Calculated properties

At the EAM (force field) level, Co₂Cu₂Al(101̄1) in R3̄m (d_slab = 6.6 Å) shows an E_surf of 1.7 J/m^2.
At the r2SCAN level, GdLuO₃(001) in Pnma (d_slab = 11.2 Å) (remark: doubtful: it includes the strain energy of another functional's geometry) shows an E_surf of 1.4 J/m^2.